First-principles data

## hydroxylated α-Al2O3(0001), with 15.3 bridging OH per nm², band of the O-H stretch of hydrogen-bonded OH bonded to two Al (the lower in wavenumber of 2 such; 2 modes per cell) at the reacting site before the step O-SiMe3* + TiCl4 → O-TiCl3* + SiMe3Cl (earlier: SiMe3(NMe2) binds at O-H and loses NMe2 as HNMe2), 1.4 nm² cell
GGA-PBEsol results
remark: not checked against measurements
I_IR per cell (E ⊥ surface): 2.5 km/mol

## TiCpCl adsorbed on Si/Ti-terminated C54-TiSi2(131) (axes a < b < c)
r²SCAN+rVV10//rev-vdW-DF2 results
remark: the same calculation in rev-vdW-DF2 missed its lab check
ΔE_f [Ti(s), CH4(g), HCl(g), H2(g) reference]: 1.03 eV